{"formula": "MgO", "sg": "Fm-3m", "case": "Ga on Mg's site, charge +1, atom: O with 1 Ga at 2.03 Å and 5 Mg at 2.12 to 2.20 Å, 2.0 Å from the defect", "xc": "HSE06 ΔSCF on r2SCAN geometries", "remark": "such values missed their lab check", "O 1s binding energy shift with respect to the pristine bulk [eV]": 0.76}
{"formula": "amorphous HfO2 on amorphous Al2O3", "case": "O atom (bonded to 1 Al at 1.78 Å and 3 Hf at 2.02 to 2.76 Å; 2.2 Å from the defect's centre; 0.5 Å into the amorphous HfO2 from the interface) at an O vacancy (charge 0; 1.7 Å into the amorphous HfO2 from the interface) in a stack", "xc": "HSE06 ΔSCF", "remark": "atoms' shifts narrowly missed their lab check; one small model of the interface", "O 1s core-level shift relative to the same atom in the defect-free structure [eV]": 0.00}
{"formula": "anatase TiO2", "sg": "I4_1/amd", "case": "substitutional Zn on the Ti site, charge -2, atom: O with 2 Ti at 1.86 Å and 1 Zn at 2.17 Å, 2.2 Å from the defect", "xc": "HSE06 ΔSCF on r2SCAN geometries", "remark": "such values missed their lab check", "O 1s binding energy shift with respect to the pristine bulk [eV]": -0.60}
{"formula": "hydroxylated α-Al2O3(0001), with 15.3 bridging OH per nm²", "case": "O atom (in a molecule with no bond to the surface; bonded to H and C; accepting an H bond from O, donating an H bond to O) of intact adsorbed hexafluoroacetylacetone (enol), coverage 0.73 per nm²", "xc": "HSE06 ΔSCF on r2SCAN+rVV10 geometries", "remark": "not checked against measurements; at best metastable, as a reacted form is lower; less sure, as electrons probably drifted into a level that the hole pulls down", "core-level O 1s binding-energy shift (relative to O bonded to H and C in gaseous Hhfac) [eV]": -1.11}